Relaxed structures from a DFT study of these cases:
- rock-salt CaO with 2 Be for Ca in 16 formula units; one quasi-random cell, stress-free
- wurtzite CaO with 2 Be for Ca in 16 formula units; one quasi-random cell, stress-free
- wurtzite BeO; stress-free

They can include metastable forms, forms that only their symmetry keeps from distorting, and reference structures, such as a clean host or a free molecule. Many lattices were held, and may come from another functional. Learned potentials proposed many of the starting structures, and made any amorphous part.

A crystal, started in the rock salt structure (BeCa7O8), relaxed in r2SCAN+rVV10 with the lattice free:
{"group": "P-1", "cell": {"a": 8.082, "b": 8.176, "c": 8.21, "alpha": 109.19, "beta": 108.5, "gamma": 108.66}, "sites": [["Be", "2i", 0.3652, 0.9993, 0.7382], ["Ca", "2i", 0.0133, 0.6337, 0.8775], ["Ca", "2i", 0.0257, 0.1304, 0.3886], ["Ca", "2i", 0.2459, 0.8593, 0.3478], ["Ca", "2i", 0.2487, 0.6156, 0.6273], ["Ca", "2i", 0.2614, 0.3808, 0.8877], ["Ca", "2i", 0.2665, 0.1212, 0.1075], ["Ca", "2i", 0.488, 0.6267, 0.3704], ["O", "2i", 0.0068, 0.3761, 0.6315], ["O", "2i", 0.0101, 0.8825, 0.1254], ["O", "2i", 0.2291, 0.601, 0.1211], ["O", "2i", 0.2498, 0.8955, 0.8292], ["O", "2i", 0.2544, 0.37, 0.3758], ["O", "2i", 0.2663, 0.1026, 0.6307], ["O", "2i", 0.4798, 0.8999, 0.6463], ["O", "2i", 0.4933, 0.6, 0.852]]}

A crystal, started in the rock salt structure (BeCa7O8), relaxed in LDA with the lattice free:
{"group": "P-1", "cell": {"a": 7.968, "b": 8.059, "c": 8.089, "alpha": 109.21, "beta": 108.53, "gamma": 108.71}, "sites": [["Be", "2i", 0.3674, 0.0014, 0.7408], ["Ca", "2i", 0.0135, 0.6341, 0.8774], ["Ca", "2i", 0.0253, 0.1304, 0.3888], ["Ca", "2i", 0.2459, 0.8596, 0.3487], ["Ca", "2i", 0.2487, 0.616, 0.6271], ["Ca", "2i", 0.2609, 0.3804, 0.8872], ["Ca", "2i", 0.2656, 0.1216, 0.1082], ["Ca", "2i", 0.4883, 0.6271, 0.3712], ["O", "2i", 0.0064, 0.376, 0.6313], ["O", "2i", 0.0098, 0.8826, 0.1256], ["O", "2i", 0.2289, 0.6007, 0.1211], ["O", "2i", 0.249, 0.8948, 0.8306], ["O", "2i", 0.2542, 0.3703, 0.3755], ["O", "2i", 0.2658, 0.1034, 0.6307], ["O", "2i", 0.4809, 0.8995, 0.6462], ["O", "2i", 0.4935, 0.5998, 0.8518]]}

A crystal, started in the rock salt structure (BeCa7O8), loosely relaxed in PBEsol with the lattice free:
{"group": "P-1", "cell": {"a": 8.071, "b": 8.161, "c": 8.196, "alpha": 109.2, "beta": 108.52, "gamma": 108.69}, "sites": [["Be", "2i", 0.3649, 0.9996, 0.7379], ["Ca", "2i", 0.0121, 0.6328, 0.8772], ["Ca", "2i", 0.0256, 0.1308, 0.3885], ["Ca", "2i", 0.2457, 0.8592, 0.3479], ["Ca", "2i", 0.2488, 0.6161, 0.6275], ["Ca", "2i", 0.2613, 0.3816, 0.8878], ["Ca", "2i", 0.2659, 0.1212, 0.1071], ["Ca", "2i", 0.4879, 0.6258, 0.3702], ["O", "2i", 0.0076, 0.377, 0.6324], ["O", "2i", 0.0103, 0.8824, 0.1254], ["O", "2i", 0.2289, 0.6008, 0.1214], ["O", "2i", 0.2485, 0.8951, 0.829], ["O", "2i", 0.2545, 0.3706, 0.3762], ["O", "2i", 0.2652, 0.1025, 0.6294], ["O", "2i", 0.4798, 0.8994, 0.646], ["O", "2i", 0.4938, 0.5999, 0.852]]}

A crystal, started in the rock salt structure (BeCa7O8), loosely relaxed in PBEsol with the lattice free:
{"group": "Cm", "cell": {"a": 9.491, "b": 13.143, "c": 8.133, "beta": 123.78}, "sites": [["Be", "2a", 0.1161, 0.5, 0.3679], ["Be", "2a", 0.3676, 0, 0.8799], ["Ca", "2a", 0.2463, 0.5, 0.7589], ["Ca", "2a", 0.495, 0.5, 0.2562], ["Ca", "4b", 0.1256, 0.117, 0.9951], ["Ca", "4b", 0.1258, 0.3701, 0.0046], ["Ca", "4b", 0.2456, 0.2441, 0.74], ["Ca", "4b", 0.3579, 0.1203, 0.4901], ["Ca", "4b", 0.3878, 0.3733, 0.5089], ["Ca", "4b", 0.4923, 0.2389, 0.2366], ["O", "2a", 0.2215, 0, 0.2469], ["O", "2a", 0.2257, 0.5, 0.2682], ["O", "2a", 0.4733, 0.5, 0.7454], ["O", "2a", 0.4766, 0, 0.773], ["O", "4b", 0.1051, 0.1402, 0.4686], ["O", "4b", 0.114, 0.396, 0.4718], ["O", "4b", 0.2464, 0.2465, 0.2435], ["O", "4b", 0.3588, 0.1093, 0.96], ["O", "4b", 0.3619, 0.3712, 0.9909], ["O", "4b", 0.4982, 0.2484, 0.746]]}

A crystal, started in the rock salt structure (BeCa7O8), loosely relaxed in PBEsol with the lattice free:
{"group": "Cm", "cell": {"a": 9.513, "b": 13.138, "c": 8.257, "beta": 125.13}, "sites": [["Be", "2a", 0.37, 0, 0.8825], ["Be", "2a", 0.4942, 0, 0.368], ["Ca", "2a", 0.0109, 0, 0.2589], ["Ca", "2a", 0.2526, 0.5, 0.7603], ["Ca", "4b", 0.1294, 0.1201, 0.9931], ["Ca", "4b", 0.1363, 0.3738, 0.0113], ["Ca", "4b", 0.247, 0.2444, 0.7434], ["Ca", "4b", 0.3632, 0.1289, 0.5085], ["Ca", "4b", 0.3803, 0.381, 0.4969], ["Ca", "4b", 0.4936, 0.238, 0.2389], ["O", "2a", 0.275, 0.5, 0.2491], ["O", "2a", 0.2882, 0, 0.2718], ["O", "2a", 0.4743, 0, 0.774], ["O", "2a", 0.4781, 0.5, 0.7496], ["O", "4b", 0.0022, 0.2474, 0.7489], ["O", "4b", 0.0952, 0.3962, 0.4755], ["O", "4b", 0.1091, 0.1408, 0.4708], ["O", "4b", 0.2453, 0.2486, 0.2464], ["O", "4b", 0.3646, 0.1094, 0.9644], ["O", "4b", 0.3739, 0.3709, 0.9925]]}

A crystal, started in the wurtzite structure (BeCa7O8), relaxed in PBEsol with the lattice free:
{"group": "P-1", "cell": {"a": 7.881, "b": 8.163, "c": 8.171, "alpha": 70.83, "beta": 87.14, "gamma": 84.51}, "sites": [["Be", "2i", 0.4253, 0.3607, 0.2569], ["Ca", "2i", 0.0014, 0.0343, 0.2836], ["Ca", "2i", 0.0123, 0.4535, 0.2069], ["Ca", "2i", 0.2285, 0.2785, 0.5481], ["Ca", "2i", 0.2536, 0.2139, 0.9558], ["Ca", "2i", 0.2724, 0.6821, 0.472], ["Ca", "2i", 0.2799, 0.7584, 0.029], ["Ca", "2i", 0.4875, 0.0208, 0.299], ["O", "2i", 0.0091, 0.7932, 0.5422], ["O", "2i", 0.0127, 0.7106, 0.9623], ["O", "2i", 0.2281, 0.4449, 0.7037], ["O", "2i", 0.2515, 0.034, 0.7915], ["O", "2i", 0.264, 0.9278, 0.2068], ["O", "2i", 0.2829, 0.5026, 0.2807], ["O", "2i", 0.456, 0.288, 0.1029], ["O", "2i", 0.4914, 0.2204, 0.4415]]}

A crystal, started in the wurtzite structure (BeCa7O8), loosely relaxed in r2SCAN+rVV10 with the lattice free:
{"group": "P-1", "cell": {"a": 7.867, "b": 8.194, "c": 8.208, "alpha": 70.71, "beta": 86.73, "gamma": 84.01}, "sites": [["Be", "2i", 0.4245, 0.3611, 0.2576], ["Ca", "2i", 0.0016, 0.0347, 0.2835], ["Ca", "2i", 0.0116, 0.4534, 0.2065], ["Ca", "2i", 0.2269, 0.2789, 0.5492], ["Ca", "2i", 0.2558, 0.2123, 0.9561], ["Ca", "2i", 0.2754, 0.6811, 0.4709], ["Ca", "2i", 0.2807, 0.7566, 0.0284], ["Ca", "2i", 0.487, 0.021, 0.3001], ["O", "2i", 0.0095, 0.793, 0.542], ["O", "2i", 0.0125, 0.7103, 0.9624], ["O", "2i", 0.2323, 0.4447, 0.7046], ["O", "2i", 0.2506, 0.0333, 0.7916], ["O", "2i", 0.2665, 0.9275, 0.2053], ["O", "2i", 0.2825, 0.5028, 0.2817], ["O", "2i", 0.4539, 0.2899, 0.1047], ["O", "2i", 0.4908, 0.2206, 0.4411]]}

A crystal, started in the wurtzite structure (BeCa7O8), loosely relaxed in LDA with the lattice free:
{"group": "P-1", "cell": {"a": 7.773, "b": 8.062, "c": 8.077, "alpha": 70.74, "beta": 86.97, "gamma": 84.43}, "sites": [["Be", "2i", 0.4272, 0.3628, 0.2566], ["Ca", "2i", 0.0013, 0.0348, 0.2835], ["Ca", "2i", 0.0124, 0.4537, 0.2068], ["Ca", "2i", 0.2284, 0.2789, 0.5483], ["Ca", "2i", 0.2551, 0.2133, 0.9564], ["Ca", "2i", 0.2731, 0.6824, 0.4703], ["Ca", "2i", 0.2797, 0.7585, 0.0287], ["Ca", "2i", 0.4872, 0.0213, 0.2996], ["O", "2i", 0.0094, 0.793, 0.542], ["O", "2i", 0.0123, 0.7104, 0.9624], ["O", "2i", 0.2304, 0.4454, 0.7044], ["O", "2i", 0.2513, 0.0337, 0.7918], ["O", "2i", 0.2643, 0.929, 0.2054], ["O", "2i", 0.2827, 0.5041, 0.2813], ["O", "2i", 0.4568, 0.2894, 0.1026], ["O", "2i", 0.4921, 0.2207, 0.4417]]}
